First-principles data

* C8H12O2 (P2_1): r2SCAN+SOC valence-band spin-splitting energy 1 meV, conduction-band spin splitting 0.00 meV
* Al2GaAgLa (Imm2): r²SCAN plasma frequency 3.99 eV, rms band velocity at the Fermi level 6.74 ×10⁵ m/s, ρ0λ product 22.6 ×10⁻¹⁶ Ω m², minimum unscreened plasma frequency 3.14 eV, largest intraband plasma frequency 4.51 eV, resistivity × MFP along the best axis 19.2 ×10⁻¹⁶ Ω m²
* Al4Mo2Zr (I4/mmm): r²SCAN real part ε1 of the complex permittivity for 633 nm light 0.11, ε″(633 nm) 17
* RuLa6Br10 (P-1): r2SCAN+rVV10 ΔE(VB1–VB2) 0.11 eV
* SnZnIrCa (Cmc2_1): r²SCAN volume per atom 20 Å³ per atom
* Co4Y3 (Immm): r²SCAN highest spin moment in any atom-centred sphere 1.54 Bohr magnetons
* Bi2CaB4O10 (P-1): r²SCAN avg. Bader charge (Ca) 1.67 e, avg. Bader charge (Bi) 2.01 e, avg. Bader charge (B) 2.42 e, avg. Bader charge (O) -1.54 e
* Ac2DyTl3Te6 (C2/m): r2SCAN+rVV10 formation energy -1.3 eV/atom
* Cr2MnTe6 (C2/m): r2SCAN+rVV10 number of 5p electrons per tellurium atom in filled states 4.3, occupied Te 5p band center relative to the Fermi level -2.63 eV
* Sn3SeS3 (P2_1/m): r2SCAN+rVV10 Bader volume averaged over Sn sites 20.8 Å^3, Bader volume averaged over Se sites 28.8 Å^3, Bader volume averaged over S sites 30.1 Å^3
* NaKTeCl6 (P312): r2SCAN+rVV10 shifted to the HSE06 gap RI (long-wavelength limit) 1.91, high-frequency dielectric constant ε∞ 3.64, real part of the complex refractive index at 589 nm 2.00, long-wavelength Δn 0.009, birefringence at 589 nm 0.011, Abbe no. 12
* PtRhHf2 (Pmc2_1): r²SCAN dNN(Hf–Rh) 2.61 Å, dNN(Hf–Pt) 2.73 Å
* Mg2Rh3 (C2/m): r²SCAN ρλ along the worst axis 78.3 ×10⁻¹⁶ Ω m²
* LiGeSbO5 (C2/c): r²SCAN Bader volume averaged over Li sites 3.8 Å^3, Bader volume averaged over Ge sites 7.5 Å^3, Bader volume averaged over Sb sites 8.7 Å^3, Bader volume averaged over O sites 14.7 Å^3
* In3Ru2La2 (P-1): r²SCAN abs. cross section per particle volume (small sphere in water, 400–700 nm) 13 μm²/μm³, abs. cross section per particle volume (small sphere in water, 700–1350 nm) 4.3 μm²/μm³
* GaAuI3Br (P1): r2SCAN+rVV10 shifted to the HSE06 gap photon energy at which the direct absorption coefficient reaches 1 μm⁻¹ 3.44 eV, theoretical absorption onset energy minus bandgap 0.41 eV, photon energy at which the direct absorption coefficient reaches 10 μm⁻¹ 3.96 eV, α_dir(589 nm) 0.00 per μm, ideal solar cell efficiency η (thickness L = 0.5 μm, direct absorption) 1.5 %